Computed values

(010) titanium monosilicide surface (Cmmm, #65), 10.3 Å film | DFT (PBEsol) | electronic DOS in a window of about ±0.2 eV centered on the Fermi energy 0.714 states/eV per atom
Au3CuSn4 (C2/m), (100) surface, 5.4 Å film | DFT (PBEsol) (remark: doubtful) | electronic DOS in a window of about ±0.2 eV centered on the Fermi energy 0.489 states/eV per atom
(110) Co$_{2}$Cu$_{2}$Al surface (Imm2, #44), 8.3 Å film | DFT-LDA | electronic DOS in a window of about ±0.2 eV centered on the Fermi energy 0.802 states/eV per atom | spin polarisation near the Fermi level -48.50 % | largest single-site spin moment (m$_{max}$) 1.501 μ_B
CoCu (P-6m2, #187) | DFT (PBE) | electronic DOS in a window of about ±0.2 eV centered on the Fermi energy 0.980 states/eV per atom | average Fermi velocity 3.289 10⁵ m/s | spin polarisation near the Fermi level -66.01 % | largest single-site spin moment (m$_{max}$) 1.582 μ_B
PtAu3 (C2/m), (010) surface, 4.3 Å film | DFT (PBEsol) | electronic DOS in a window of about ±0.2 eV centered on the Fermi energy 0.551 states/eV per atom
(001) In$_{3}$GaBi$_{4}$ surface (I-42m, #121), 9.8 Å film | r2SCAN+D3(BJ) (remark: doubtful) | electronic DOS in a window of about ±0.2 eV centered on the Fermi energy 0.151 states/eV per atom
NaGa4 (I4/mmm), (100) surface, 6.3 Å film | DFT (PBEsol) (remark: doubtful) | electronic DOS in a window of about ±0.2 eV centered on the Fermi energy 0.469 states/eV per atom
(010) IrPtSi$_{2}$ surface (P2$_{1}$/m, #11), 5.3 Å film | DFT (PBE) | electronic DOS in a window of about ±0.2 eV centered on the Fermi energy 0.435 states/eV per atom
(110) InLiO surface (P4/mmm, #123), 10.4 Å film | DFT-LDA | electronic DOS in a window of about ±0.2 eV centered on the Fermi energy 0.176 states/eV per atom
(110) HfTaB$_{2}$ surface (P4/mmm, #123), 4.7 Å film | DFT (PBEsol) | electronic DOS in a window of about ±0.2 eV centered on the Fermi energy 0.546 states/eV per atom
Ta$_{2}$VC$_{3}$ (Immm, #71) | DFT (PBEsol) | electronic DOS in a window of about ±0.2 eV centered on the Fermi energy 0.427 states/eV per atom
bcc tantalum | DFT (PBEsol) | electronic DOS in a window of about ±0.2 eV centered on the Fermi energy 1.302 states/eV per atom | average Fermi velocity 6.134 10⁵ m/s
Hf3TiCN3 (P4mm), (110) surface, 9.0 Å film | r2SCAN+rVV10 (remark: doubtful) | electronic DOS in a window of about ±0.2 eV centered on the Fermi energy 0.338 states/eV per atom
silver, slab model of the (0001) surface, about 7 Å thick, with Au for the outermost Ag | DFT (PBE) | electronic DOS in a window of about ±0.2 eV centered on the Fermi energy 0.303 states/eV per atom
(010) Nb$_{3}$CN$_{2}$ surface (Immm, #71), 4.4 Å film | DFT (PBE) | electronic DOS in a window of about ±0.2 eV centered on the Fermi energy 0.530 states/eV per atom
NbW2Si6 (C2/m), (001) surface, 13.5 Å film | DFT (PBE) | electronic DOS in a window of about ±0.2 eV centered on the Fermi energy 0.437 states/eV per atom
Co3Pd4 (C2/m), (100) surface, 10.5 Å film | DFT (PBEsol) | electronic DOS in a window of about ±0.2 eV centered on the Fermi energy 1.153 states/eV per atom | spin polarisation near the Fermi level -76.77 % | largest single-site spin moment (m$_{max}$) 1.977 μ_B
Sc$_{2}$VN$_{3}$, slab model of the (10-10) surface, about 8 Å thick ({211} on the underlying cubic axes) | DFT (r2SCAN) | electronic DOS in a window of about ±0.2 eV centered on the Fermi energy 0.412 states/eV per atom
cobalt disilicide, slab model of the (111) surface, about 12 Å thick, with Cu for the outermost Si | WC (remark: doubtful) | electronic DOS in a window of about ±0.2 eV centered on the Fermi energy 0.453 states/eV per atom
Ag$_{3}$Al$_{4}$ (R3m, #160) | DFT (PBEsol) | electronic DOS in a window of about ±0.2 eV centered on the Fermi energy 0.307 states/eV per atom
copper (Fm-3m, #225) | PBE+D3(BJ) | electronic DOS in a window of about ±0.2 eV centered on the Fermi energy 0.296 states/eV per atom | average Fermi velocity 11.02 10⁵ m/s
(100) ε-Au$_{3}$In surface, 4.7 Å film | DFT (PBE) (remark: doubtful: the k-mesh, or the interpolation on it, may be too coarse) | electronic DOS in a window of about ±0.2 eV centered on the Fermi energy 0.315 states/eV per atom
Ru2Ir (C2/m) | r2SCAN+SOC | electronic DOS in a window of about ±0.2 eV centered on the Fermi energy 0.846 states/eV per atom
HfTe2 (P-3m1), sheet, 1 layer | revPBE | electronic DOS in a window of about ±0.2 eV centered on the Fermi energy 0.282 states/eV per atom